Calculated properties

Formula & Space group & System & Method & Remark & Result \\
\hline
gas-phase dissociation Mg(OMe) → Mg + OCH3 & - & - & r2SCAN-D4//ωB97X-D3(BJ) & not checked against measurements & bond dissociation energy at 0 K 2.57 eV \\
Rh/HfN/Rh sandwich with fcc (111) metal and a 4-plane B1 HfN(001) interlayer & - & listed from the bottom up, matched at 5:3:5 surface cells, strained by up to 1.9%, each crystal's close-packed rows turned from the last one's by 14° then 14°, the two leads twinned & r2SCAN + Landauer transport & this method missed its lab check on sharp joins of pure metals; an idealized interface; it has moments that may be an artifact & specific resistance 22.6 fΩ m²; mean electron reflection probability 98.0 %; Landauer conductance per area 0.04344 ×10¹⁵ S/m² \\
dimerized Si(100)-(2×1) slab with one Si–NH$_{2}$ and one Si–H bond per dimer (all Si–NH$_{2}$ on the same side of the row) & - & band of the umbrella of CH3 bonded to Si (3 modes per cell) at the reacting site after the step N-H* + SiMe3(NMe2) → N-SiMe3* + HNMe2, 1.2 nm² cell & DFT (PBEsol) & the product may have lower forms & harmonic wavenumber (intensity-weighted mean) 1201 cm-1 \\
an antiparallel bilayer of PtS2 sliding from AbC AcB to AbC BaC stacking & - & sites lettered from the bottom, anions in capitals & DFT-LDA & not checked against measurements & lattice constant (fixed at the lone layer's) 3.519 Å; change in the electrostatic potential step (vacuum above minus below) -280.2 mV; switchable 2D polarization (half the magnitude of the change in the vertical dipole per area) 1.241 pC/m; sliding barrier 30.05 meV per unit cell; sliding barrier per area 2.803 meV/Å²; peak interlayer shear stress 708 MPa \\
bond-cleaving attack of water, assisted by H$_{3}$PO$_{4}$, on the Si–O bond of the SiON cluster model Si(NH$_{2}$)$_{3}$-OSiH$_{3}$ in the aqueous phase & - & 3 further explicit waters, etchant at 1 mol/L, associative path & ωB97M-V/SMD//B3LYP-D4 & this method missed its lab check; in ωB97M-V/SMD it lies below a neighboring minimum, so is no barrier from that side & Gibbs energy of the third transition state relative to the separated reactants (2 H transfers, 25 °C) 3.0 kJ/mol; Gibbs energy of the fourth transition state relative to the separated reactants (H transfer, 25 °C) -45.2 kJ/mol \\
clean TiN(100) & - & reaction [C2H3O2]* + MoF6 → F* + [C2H3O2]MoF5* at a full inhibitor layer of acetic acid (bound by AcOH → C2H3O2* + ½ H2; 5.6 per nm²), less one molecule per cell,, 1.78 nm² cell, gas at 10 Pa & transition-state theory on rev-vdW-DF2//r2SCAN+rVV10 & not checked against measurements; with estimated vibrations & Arrhenius activation energy of the reaction from the adsorbed state (400 °C) 2.01 eV; log10 of the rate constant of the reaction from the adsorbed state in s⁻¹ (400 °C) -1.8; log10 of the forward rate per site in s⁻¹, ignoring the reverse reaction (400 °C) -1.8 \\
polar orthorhombic Hf$_{0.5}$Zr$_{0.5}$O$_{2}$ (space group 29) with cation-site La at 6.25% and compensating O vacancies on 1.56% of the O sublattice & - & clamped to the polar phase's (001) plane at -3% biaxial strain, in its own lowest orientation, one quasi-random Hf15Zr15La2O63 cell & r2SCAN+rVV10 & not checked against measurements & energy relative to the polar Pca21 film -56.6 meV per formula unit \\
the reaction C2H5* → CH3* + CH2* on W(110) & - & - & r2SCAN+rVV10//rev-vdW-DF2 & not checked against measurements & reaction energy (each species adsorbed separately) -0.73 eV \\
hexagonal La$_{2}$O$_{3}$ & - & La-site C ($\mathrm{C_{La}}$), in its lowest form at each charge & hybrid DFT (HSE06) & the same atoms are lower as another defect; not checked against measurements & transition level above valence band (+1/-3) 4.06 eV; pressure coefficient of the transition level's height above the valence band (+1/-3) 30 meV/GPa; pressure coefficient of the transition level's depth below the conduction band (+1/-3) -25 meV/GPa \\
fcc Ir(111)/Cl (12.1 atoms/nm²)/fcc Ir(111) interface & - & listed from the bottom up, close-packed rows parallel, the two leads twinned & PBEsol + Landauer transport & the same calculation in r2SCAN missed its lab check on sharp joins of pure metals; an idealized interface; tunneling, so only an order of magnitude & specific resistance 73.5 fΩ m²; mean electron reflection probability 99.3 %; Landauer conductance per area 0.01352 ×10¹⁵ S/m² \\
CuAu-type In$_{0.5}$Ga$_{0.5}$As & - & Ga-site Zr ($\mathrm{Zr_{Ga}}$), In and Ga in alternate (001) planes (the real alloy is mostly random), charge +1, atom: Ga with 4 As at 2.45 to 2.49 Å, 4.2 Å from the defect & PBEsol ΔSCF on r2SCAN geometries & such values missed their lab check, which had only other elements; one k-point can split like atoms by about 0.3 eV & core-level Ga 2p binding-energy shift (relative to the perfect crystal) 0.21 eV \\
α-quartz SiO$_{2}$ & - & Sn–vacancy defect pair ($\mathrm{Sn_{Si}}$–$\mathrm{Vac_{O}}$), charge 0, atom: O with 1 Si at 1.60 Å and 1 Sn at 1.97 Å, 2.0 Å from the defect & r2SCAN ΔSCF & such values missed their lab check & core-level O 1s binding-energy shift (relative to the perfect crystal) -1.29 eV; initial-state part of the O 1s shift (relative to the perfect crystal) -0.59 eV; final-state (screening) part of the O 1s shift (relative to the perfect crystal) -0.70 eV \\
ferroelectric orthorhombic HfO$_{2}$ & - & H–O defect pair ($\mathrm{H_{i}}$–$\mathrm{O_{i}}$), charge 0, spin 1/2, about C1 symmetry, nucleus: Hf with 7 O at 2.02 to 2.24 Å, 2.08 Å from the atom with the most spin & DD-PBE0 on HSE06 geometries & this charge is never the stable one; the electron may be partly the host's own; the isotropic part lacks core polarization & isotropic ¹⁷⁷Hf hyperfine coupling a -22.0 MHz; axial ¹⁷⁷Hf hyperfine coupling b (A∥ = a + 2b) -0.54 MHz \\
Al3Ni & Pnma & randomly placed Ni atoms on Al sites, 6.2 per 100 lattice sites, or 8% of the Al sites & DFT (PBEsol) & the lattice partly rebuilt itself on relaxing; a cell changed shape, which a film might not allow & density of states at the Fermi level 0.35 states/(eV atom) \\
zirconium nitride ZrN & Fm-3m, No. 225 & self-supporting film (orientation (110), thickness 0.65 nm), 4 atomic layers & DFT (r2SCAN) & magnetic here, unlike the bulk, perhaps spuriously; functionals differ widely on its moments & largest atomic magnetic moment 0.31 μB; lowest atomic magnetic moment (negative if opposed to the largest) -0.01 μB; net sum of the atomic magnetic moments (per 8-atom cell) 0.62 μB \\
gallium-doped tetragonal Hf$_{0.5}$Zr$_{0.5}$O$_{2}$ (space group P42/nmc) with Ga on 18.8% of its cation sites and compensating vacancies on 4.69% of its O sites & - & stress-free, one quasi-random Hf13Zr13Ga6O61 cell & r2SCAN+rVV10 & not checked against measurements; the tetragonal cell is distorted, and is tetragonal only on average & theoretical band gap (counting any defect levels) 4.30 eV \\
F⁻ + Ge(OH)$_{3}$⁺ ion-pair channel of gas-phase GeF(OH)$_{3}$ under electron impact & - & - & PBE0-D3(BJ)//ωB97X-D3(BJ) & not checked against measurements & thermochemical threshold energy at 0 K 9.78 eV \\
pseudomorphic Rh on V(100) & - & - & r2SCAN+rVV10 & - & biaxial misfit strain (positive if stretched) (against its own fcc (100)) 11.1 %; biaxial misfit strain (positive if stretched) (against bcc (100) at the same volume per atom) -1.0 % \\
Cr_W in free-standing monolayer 2H-WS$_{2}$ & - & - & r2SCAN+rVV10 + SOC & such values missed their lab check & transition level above valence band (0/-1) 1.54 eV; transition level below conduction band (0/-1) 0.17 eV; transition level relative to the vacuum level (0/-1) -4.18 eV \\
CaSi2 & R-3m & randomly placed Ca atoms on Si sites, 6.1 per 100 lattice sites, or 9% of the Si sites & DFT (PBEsol) & the lattice partly rebuilt itself on relaxing; a cell changed shape, which a film might not allow & density 2.44 g/cm³; volume change from the perfect crystal with as many sites (uncertain by 0.5 points or more) 4.7 % \\
gaseous TeOF2 & - & name: difluorooxotellurium & ωB97X-D3(BJ) & - & Hirshfeld charge on the Te atom 0.81 e; Hirshfeld charge on the O atom -0.40 e; Hirshfeld charge on each F atom -0.21 e \\
isolated neutral N–Mg atom pair & - & lowest electronic state found, classical scattering by the repulsive part of the potential, by centre-of-mass energy & scalar-relativistic LDA & not checked against measurements & momentum-transfer cross section (at 100 eV) 1.71 Å²; momentum-transfer cross section (at 300 eV) 0.869 Å²; momentum-transfer cross section (at 1000 eV) 0.371 Å²; momentum-transfer cross section (at 3000 eV) 0.134 Å² \\
gallium arsenide GaAs & - & Ga-site Mn ($\mathrm{Mn_{Ga}}$), charge -1, 5 unpaired electrons, no free-carrier scattering, 1e20 defects/cm³ & HSE06 (partly with r2SCAN force constants) + T-matrix and Boltzmann transport & the same calculation in r2SCAN missed its lab check on dopants that give free carriers; leaves out scattering by the defect's spin or reorientation & mean phonon-defect scattering rate from the mass change alone (0.5 THz) 0.00047 ns⁻¹; mean phonon-defect scattering rate from the mass change alone (1 THz) 0.0089 ns⁻¹; mean phonon-defect scattering rate from the mass change alone (1.5 THz) 0.065 ns⁻¹; mean phonon-defect scattering rate from the mass change alone (2 THz) 0.48 ns⁻¹; mean phonon-defect scattering rate from the mass change alone (3 THz) 2.4 ns⁻¹; mean phonon-defect scattering rate from the mass change alone (4 THz) 0.36 ns⁻¹ \\
N_O near the a-SiO$_{2}$/a-InGaZnO$_{4}$ interface (model 2) & - & 1.5 Å into the amorphous InGaZnO4 from interface 1 & HISS & one site in one model; one charge is only metastable; the glass itself may hold the carrier; the same calculation in HSE06 missed its lab check & transition level above valence band of amorphous InGaZnO4 (0/-1) 3.58 eV \\
amorphous InGaZnO$_{4}$ & - & O atom (bonded to 1 Ga and 2 Zn at 1.87 to 1.91 Å), defect-free, quenched sample 2 & r2SCAN with semicore states & such values missed their lab check; a learned potential made the glass & quadrupole coupling C_Q of ¹⁷O 4.86 MHz \\
zinc-blende BP & F-43m, No. 216 & interstitial Ni ($\mathrm{Ni_{i}}$) & DFT (r2SCAN) & this charge state isn't settled & Bader charge of the Ni atom (defect charge +1) 0.29 e \\
4-layer stack of InSe in AbbA BccB CbbC AccA stacking & - & sites lettered from the bottom, anions in capitals & DFT-LDA & not checked against measurements & theoretical band gap 0.69 eV \\
cubic Y$_{2}$O$_{3}$ & Ia-3, No. 206 & Si–O defect pair ($\mathrm{Si_{Y}}$–$\mathrm{O_{i}}$), charge -1, on the Y site with 6 O at 2.25 to 2.33 Å, atom: Y with 7 O at 2.23 to 2.77 Å, 2.3 Å from the defect & r2SCAN ΔSCF & such values missed their lab check, which had only other elements & core-level Y 3d binding-energy shift (relative to the same site in the perfect crystal) 0.09 eV; core-level Y 3d binding-energy shift (relative to the mean over Y's sites in the perfect crystal) 0.07 eV; initial-state part of the Y 3d shift (relative to the same site in the perfect crystal) 0.13 eV; final-state (screening) part of the Y 3d shift (relative to the same site in the perfect crystal) -0.04 eV \\
(-312) twin grain boundary of β-Ga$_{2}$O$_{3}$ & - & - & DFT (PBEsol) & not checked against measurements; a lower structure may exist & grain boundary energy 1.263 J/m² \\
one Al atom on free-standing monolayer GaS with one S vacancy in the upper face & - & at its deepest site & r2SCAN+rVV10 & a lower state that displaces an atom of the sheet isn't counted & height above the sheet's mid-plane 0.42 Å; Bader charge of Al 1.75 e; Hirshfeld moment of Al 0.18 μB; net spin moment 1 μB; shortest Al-Ga distance 2.39 Å; shortest Al-S distance 2.40 Å \\
free pair of neutral germanium atoms & - & lowest electronic state found, spin-unrestricted & scalar-relativistic r2SCAN & - & net number of unpaired spins (0.6 Å apart) 0.00; net number of unpaired spins (0.7 Å apart) 2; net number of unpaired spins (0.8 Å apart) 0.00; net number of unpaired spins (0.9 Å apart) 0.00; net number of unpaired spins (1 Å apart) 0.00; net number of unpaired spins (1.1 Å apart) 0.00 \\
the gas-phase ligand exchange Ti(CH3)Cl3 + AlH3 → TiHCl3 + AlH2(CH3) & - & - & ωB97X-D3(BJ) & - & Ti-C distance (reacting bond in the first reactant) 2.01 Å; Ti-C Mayer bond order (reacting bond in the first reactant) 1.20; Hirshfeld charge on the Ti in the first reactant 0.45 e; Al-H distance (reacting bond in the second reactant) 1.59 Å; Al-H Mayer bond order (reacting bond in the second reactant) 0.95; Hirshfeld charge on the Al in the second reactant 0.49 e \\